{"formula": "(101) surface of α-cristobalite SiO2 with 4.9 Q³ silanols per nm²", "case": "reaction Al-O-H* + AlMe3 → Al-O-AlMe2* + CH4 (next cycle's ligand exchange; following O-H* + AlMe3 → O-AlMe2* + CH4 and then O-AlMe2* + H2O → O-AlMe(OH)* + CH4 and then O-AlMe(OH)* + H2O → O-Al(OH)2* + CH4; the grafted Al is bonded to one O and one OH of the surface), computational cell spanning 1.63 nm^2", "xc": "rev-vdW-DF2//r2SCAN+rVV10", "remark": "not checked against measurements; the reference surface relaxed to a lower form; the starting fragment isn't quite the equation's", "reactant adsorption energy (negative if bound) [eV]": -1.39, "reaction energy after byproduct desorption, relative to the separated reactants [eV]": -1.45, "reaction energy at the best site found, after byproduct desorption and relative to the separated reactants [eV]": -1.72, "ΔE_rxn from separated reactants to products still adsorbed on the surface [eV]": -1.63, "desorption energy of the gas-phase product [eV]": 0.18}